DFT results

Co2ZnAl3 [P4/mmm], (110) surface, 8.1 Å film by r2SCAN meta-GGA → electron work function 4.60 eV
CrWCN [#156], (11-20) face, 8.4 Å thin film by r2SCAN meta-GGA → electron work function 4.67 eV
MoSi2-type Au2Al, (101) face, 12.4 Å thin film by r2SCAN+SOC → electron work function 4.75 eV
Zr3Pd2In [#123], (110) face, 4.4 Å thin film by DFT (PBEsol) → electron work function 3.80 eV
Pd6NiAl2 [#69], (001) face, 12.0 Å thin film by r2SCAN meta-GGA → electron work function 4.83 eV
HfNiAuAl [P-3m1], (10-10) surface, 11.0 Å film by DFT (PBEsol) → electron work function 4.03 eV
Sn3Te [P4/mmm], (110) surface, 12.3 Å film by HSE06 hybrid DFT → electron work function 4.05 eV
Hf6PtP2 [#189], (10-10) face, 6.3 Å thin film by MS-B86bl → electron work function 3.77 eV
Nb6WPd [#139], (100) face, 11.4 Å thin film by r2SCAN+rVV10 → electron work function 4.47 eV
Au2Ag3, thin film exposing the (100) face, approx. thickness 10 Å, Zn instead of the outermost Ag by HSEsol → electron work function 4.75 eV
Ba2PtGa [R3m], (11-20) surface, 6.7 Å film by r2SCAN meta-GGA → electron work function 2.43 eV
ZrPd2Si2 [#36], (010) face, 5.6 Å thin film by r2SCAN meta-GGA → electron work function 4.19 eV